First-principles data

HSE06 gives BaY3Ru in P63/mmc a density of states within about 0.4 eV of the Fermi level of 0.822 states/eV per atom.